DFT results

DFT-PBE gives KSn4P3O12 (No. 161) (remark: doubtful: the result may have an error that comes from the set-up or the analysis) an electron effective mass of 3.13 electron masses.